Calculated properties

| compound | space group | system | method | result |
|---|---|---|---|---|
| Co₅Cu₂ | C2/m, no. 12 | - | EAM (force field) | bulk modulus B 158 GPa |
| IrCo | Pnma, no. 62 | - | r2SCAN | lattice constant a 4.555 Å; unit cell dimension b 4.220 Å; unit cell dimension c 5.256 Å; mass density 16.51 g cm⁻³; mean nearest-neighbour distance 2.591 Å; smallest interatomic separation 2.588 Å |
| (1 1 0) Sc₅PdNi₄ surface | P4/mmm, no. 123 | 4.5 Å thick | r²SCAN+rVV10 | work function φ 3.3 eV |
| (1 0 0) orthorhombic AgInS₂ surface | - | 10.5 Å thick | HSE06 | mean nearest-neighbour distance 2.436 Å; distance between the top and bottom atomic planes of the slab 8.940 Å; smallest interatomic separation 2.378 Å |